Task: estimate the DFT (r2SCAN) result for the perfect screw dislocation in BAs (F-43m) (Burgers vector 1/2⟨110⟩, line along ⟨110⟩, core structure: shuffle set, in the middle of a six-membered ring, dipole array with cores 17 Å apart) (remark: not checked against measurements).
Answer: shortest B-As bond (at the core) 1.96 Å and longest B-As bond (at the core) 2.36 Å